DFT results

When a substitutional O impurity at the N site in Ti$_{4}$SiN$_{2}$ (Cmcm) (substituted fraction x = 1/12) is calculated with SevenNet-0 (machine-learned potential), the ΔE$_{sub}$ is -1.16 eV. When a substitutional Sn impurity at the Si site in CrB-type YSi (substituted fraction x = 1/16) is calculated with r²SCAN+D3(BJ), the ΔE$_{sub}$ is 0.50 eV. When a substitutional P impurity at the Mg site in rock-salt MgSe (Fm$\bar{3}$m) (substituted fraction x = 1/16) is calculated with hybrid DFT (HSE06) (remark: doubtful: it includes the strain energy of another functional's geometry), the ΔE$_{sub}$ is 4.81 eV. We ran optB88-vdW on a substitutional Ga impurity at the Hg site (next to 4 Te) in CdHg$_{2}$STe$_{2}$ (Imm2) (substituted fraction x = 1/10) (remark: doubtful: it includes the strain energy of another functional's geometry) and found that its ΔE$_{sub}$ is -0.05 eV.